a free-standing (011) film of 8 cation layers cut from polar orthorhombic (Pca21) HfO2 (polar axis c, with 1 H2O taken up on each face and 1 × (H⁺ taken off on the positive face and H⁺ added on the negative face) per 37 Å² cell) was studied in r2SCAN+rVV10 (remark: not checked against measurements), where its average bond length in cation layer 7 from the positive polar surface equals 2.133 angstrom and its average bond length in cation layer 8 from the positive polar surface equals 2.085 angstrom.